Calculated properties

formula; space group; theory; enthalpy of formation [eV atom⁻¹]
tetragonal Ge3Nb4; #140; r2SCAN; -0.28
orthorhombic Ag3As5Ru2; #36; r2SCAN+rVV10; -0.23
trigonal Ga2GeSb; #164; r2SCAN+rVV10; 0.05
orthorhombic Cr2GeO5; #63; r2SCAN+U; -2.11